First-principles data

Compound & Symmetry & System & Theory & Remark & Result \\
\hline
TaNbZn2 & P4mm & - & HSE03 & - & density of states within about 0.4 eV of the Fermi energy 0.699 states/eV per atom; mixing enthalpy with respect to P4/nmm TaZn and P4/nmm NbZn -1.205 meV per atom \\
Zr3Pt2PdZn3 & P31m & Hg substituting for Zn, 1 in 9 & TM & - & density of states within about 0.4 eV of the Fermi energy 0.635 states/eV per atom \\
TiWNiCu & P4mm & - & LDA & - & density of states within about 0.4 eV of the Fermi energy 0.955 states/eV per atom; maximum site-projected spin moment 0.000 μB \\
SrCo$_{2}$GeN & Cmcm & - & r2SCAN+rVV10 & - & density of states within about 0.4 eV of the Fermi energy 0.530 states/eV per atom \\
NbMo$_{11}$Al$_{4}$ & Amm2 & neutral Va$_\text{Mo}$ (site 5 of 6), 32-atom cell & AM05 & - & density of states within about 0.4 eV of the Fermi energy 0.589 states/eV per atom \\
LiEuH3 & Pm-3m & - & HSE06 & - & density of states within about 0.4 eV of the Fermi energy 0.002 states/eV per atom; maximum site-projected spin moment 6.869 μB \\
AuSn$_{3}$Te$_{4}$ & R3m & neutral Va$_\text{Te}$ (site 3 of 4), 32-atom cell & GGA-PBEsol & - & density of states within about 0.4 eV of the Fermi energy 0.333 states/eV per atom \\
Ti$_{4}$ZnN$_{2}$ & Cmcm & - & LDA & - & density of states within about 0.4 eV of the Fermi energy 0.484 states/eV per atom \\
La$_{2}$Ag$_{4}$ZnGa$_{3}$ & P$\bar{4}$m2 & - & EV93 & - & density of states within about 0.4 eV of the Fermi energy 0.655 states/eV per atom \\
La$_{2}$Sn$_{5}$ & P2/m & K$_\text{La}$ (12-fold site), 1 in 8 & r²SCAN & - & density of states within about 0.4 eV of the Fermi energy 0.451 states/eV per atom \\
TiCuAl$_{4}$ & I4/mmm & neutral N$_\text{i}$, 24-atom cell & TASK & - & density of states within about 0.4 eV of the Fermi energy 0.384 states/eV per atom \\
Ru$_{2}$CoNiAl$_{4}$ & P4/mmm & neutral Va$_\text{Ru}$ (site 2 of 2), 32-atom cell & r²SCAN & doubtful: the average over energy may be far from the value at the Fermi level itself, and can even change the other way & density of states within about 0.4 eV of the Fermi energy 0.298 states/eV per atom \\